Computed values

Calculations on Ca₂InIO₆ (space group R3, #146) with GGA-PBEsol (remark: doubtful) yield an average electronic part of the relative permittivity of 6.098 and a mean long-wavelength refractive index of 2.470.

With r2SCAN meta-GGA, we obtain for Cs3Rb3H3BrCl2 (space group Cm) an average electronic part of the relative permittivity of 2.515 and a mean long-wavelength refractive index of 1.586.

With SG4, we obtain for Fr₆H₂BrCl₃ (space group Cm, #8) (biaxially strained by +3% in the (100) plane) an average electronic part of the relative permittivity of 2.742 and a mean long-wavelength refractive index of 1.656.

With r²SCAN+D3(BJ)-ATM, we obtain for K₂YBiS₄ (space group P2/m, #10) an average electronic part of the relative permittivity of 5.471 and a mean long-wavelength refractive index of 2.339.

Calculations on AuCu₂VSe₄ (space group P4̄2m, #111) with GGA-PBEsol (remark: doubtful) yield an average electronic part of the relative permittivity of 9.374 and a mean long-wavelength refractive index of 3.062.

With GGA-PBEsol, we obtain for MgCdSe₂ (space group P4̄m2, #115) (+1.5% biaxial strain parallel to (100), zero out-of-plane strain) (remark: doubtful) an average electronic part of the relative permittivity of 6.047 and a mean long-wavelength refractive index of 2.459.

Calculations on BeCu2BrCl3 (space group Cm) with r2SCAN meta-GGA yield an average electronic part of the relative permittivity of 3.603 and a mean long-wavelength refractive index of 1.898.

Calculations on RbKBaSrI₆ (space group R3, #146) with r2SCAN meta-GGA yield an average electronic part of the relative permittivity of 2.885, a mean long-wavelength refractive index of 1.698 and an optical birefringence (extraordinary minus ordinary) of -0.004.